Simulation summary

r²SCAN gives the point defect Ta_i in hafnon (hafnium orthosilicate) (ground-state configuration along the migration path) (remark: a rival form or path lies close; the supercell may bias an open shell's anisotropy; not checked against measurements) a lowest principal value of the elastic dipole tensor for q = +2, E_F = E_VBM (positive = expansive) of 14.5 eV, a middle eigenvalue of the elastic dipole tensor, charge state +2, E_F at the valence band maximum (positive for lattice expansion) of 15.5 eV and a P_1 in the +2 charge state for E_F = E_v (elastic dipole principal values ordered P_1 ≥ P_2 ≥ P_3, positive for dilatation of the crystal) of 33.4 eV.